Calculated properties

BiAsOS2 (space group Ima2) was studied in PBEsol (remark: without LO-TO splitting), where its highest phonon wavenumber at q = 0 (without LO–TO splitting) equals 428 cm⁻¹.
Within PET-OMAD-S (machine-learned potential), LaScNi2Sn2 (space group P-3m1) (at 3 GPa) (remark: without LO-TO splitting) is found to have a highest phonon wavenumber at q = 0 (without LO–TO splitting) of 231 cm⁻¹.